Simulation summary

PBEsol run on Zr3CAs (Cmcm) finished: lowest optical phonon at the zone centre (negative if imaginary) = 117.0 cm⁻¹
PET-OMat-S (machine-learned potential) run on HfTiMnRh (P4mm) finished: lowest optical phonon at the zone centre (negative if imaginary) = 109.9 cm⁻¹
PBEsol run on TaMn4Al3 (P4/mmm) finished: lowest optical phonon at the zone centre (negative if imaginary) = 97.33 cm⁻¹
PBEsol run on CaTaNO2 (I4/mcm) finished: lowest optical phonon at the zone centre (negative if imaginary) = -153.1 cm⁻¹
PET-OMat-S (machine-learned potential) run on Mn2FeGe (F-43m) finished: lowest optical phonon at the zone centre (negative if imaginary) = 219.9 cm⁻¹
PBEsol run on FrSnTe3 (P-1) (remark: doubtful: it relaxed to a cell whose proportions differ from the given one's by over 8%) finished: lowest optical phonon at the zone centre (negative if imaginary) = 26.21 cm⁻¹
PBEsol run on MgPb4S2Se3 (R3m) finished: lowest optical phonon at the zone centre (negative if imaginary) = 34.31 cm⁻¹
PBEsol run on MoFeRhNi (I-4m2) finished: lowest optical phonon at the zone centre (negative if imaginary) = 175.1 cm⁻¹
SevenNet-0 (machine-learned potential) run on LaYNi2Ge4 (Amm2) finished: lowest optical phonon at the zone centre (negative if imaginary) = 17.61 cm⁻¹
PET-MAD-S 1.6 (machine-learned potential) run on CsRbH2Cl4 (I422) finished: lowest optical phonon at the zone centre (negative if imaginary) = 38.12 cm⁻¹
PET-OMAD-S (machine-learned potential) run on Ba8Sr6Ir (R-3) finished: lowest optical phonon at the zone centre (negative if imaginary) = 30.05 cm⁻¹
PBEsol run on ScHfRuCo (P4mm) finished: lowest optical phonon at the zone centre (negative if imaginary) = 109.0 cm⁻¹
SevenNet-l3i5 (machine-learned potential) run on Nb4W3Mo2 (P-3m1) finished: lowest optical phonon at the zone centre (negative if imaginary) = 76.92 cm⁻¹
PET-OMAD-S (machine-learned potential) run on Au8ZnAl2 (P-1) finished: lowest optical phonon at the zone centre (negative if imaginary) = 32.45 cm⁻¹
PET-OMAD-S (machine-learned potential) run on PdCuIn4 (I422) finished: lowest optical phonon at the zone centre (negative if imaginary) = 69.85 cm⁻¹
SevenNet-l3i5 (machine-learned potential) run on La3Ag2Al4 (C2/m) finished: lowest optical phonon at the zone centre (negative if imaginary) = -40.73 cm⁻¹